{"formula": "RuGe", "sg": "Pm-3m, cubic", "xc": "vdW-DF3-opt1", "average volume per atom [A^3/atom]": 14}
{"formula": "Mg2ZnO3", "sg": "Cc", "case": "+1.2% biaxial strain in the (001) plane", "xc": "r2SCAN+D4", "orientationally averaged electronic relative permittivity ε_r,∞": 3.226, "direction-averaged n(0)": 1.796}
{"formula": "YZnNS", "sg": "R-3m, rhombohedral", "xc": "PET-OMAD-S+D3(BJ) (machine-learned potential)", "shear modulus (VRH average) [GPa]": 22.20, "isotropic Young's modulus in the Voigt–Reuss–Hill (VRH) scheme [GPa]": 59.07, "elastic constant C11 [GPa]": 127.4, "elastic constant C12 [GPa]": 51.70, "elastic constant C13 [GPa]": 25.42, "elastic constant C33 [GPa]": 82.98}
{"formula": "Y2TeSeF2", "sg": "C2/m", "xc": "DD-RSH-CAM", "theoretical energy band gap [eV]": 1.9}
{"formula": "C5N4", "sg": "R3c", "case": "at 2 GPa", "xc": "HSE06+D3", "remark": "without LO-TO splitting", "maximum zone-center phonon frequency (no LO-TO splitting) [cm⁻¹]": 2462}
{"formula": "Y4Co4InGa", "sg": "C2/m", "xc": "MACE-MPA-0 (machine-learned potential)", "formation energy [eV atom⁻¹]": -0.4}
{"formula": "TiRhGe", "sg": "P63/mmc", "xc": "r2SCAN+D3(BJ)", "average volume per atom [A^3/atom]": 14}
{"formula": "BaRu2Cd", "sg": "R-3m", "xc": "GGA-PBEsol", "K_0 [GPa]": 78}